Calculated properties

TPSS gives Y6GaB2Pb (P4/mmm) a density of states within about 0.4 eV of the Fermi level of 0.573 states/eV per atom.

DFT (PBEsol) predicts that neutral V_Pd in C15 Laves phase Pd2Ba (24-site supercell) has a density of states within about 0.4 eV of the Fermi level of 0.283 states/eV per atom.

DFT (PBEsol) gives neutral V_Mg in Al3Mg (Cmmm) (32-site supercell) a density of states within about 0.4 eV of the Fermi level of 0.389 states/eV per atom.

DFT (PBEsol) gives Co substituting for Ni in PdNi (R-3m) (12.5% Co) a density of states within about 0.4 eV of the Fermi level of 1.426 states/eV per atom, a spin polarisation near the Fermi level of -62.39 %, a net spin moment of the cell of 9.342 μB and a largest spin moment on one atom of 1.984 μB.